crystal, system, functional, remark, binding energy Eb of the aluminum 2p3/2 level with respect to the vacuum level of the surface without adsorbates (calibrated to one measured line) [eV]
am-Al2O3 with a surface F concentration of 7.2 at./nm², "surface Al atom (bonded to F and 4 O, and to N of the adsorbate; 1.7 Å below the adsorbate-free surface's top heavy atom) beside intact adsorbed pyridine, coverage 0.90 per nm²", PBEsol ΔSCF on r²SCAN+rVV10 geometries, "its lab check passed, but had no case like this; one small patch, and a learned potential made the glass; the surface is metastable, as it has a lower form; its calibration, in a metal, may not carry over", 81.21